{"compound": "rhombohedral ordered Ga0.5Al0.5Sb", "space_group": "No. 160", "system": "Cd incorporated on the Al sublattice, sublattice concentration 1/7", "method": "PBEsol", "lattice constant a [Å]": 4.335, "lattice constant c [Å]": 21.42, "mean distance from the doped site to its 4 nearest neighbours [Å]": 2.741, "change in volume per atom [%]": 0.764}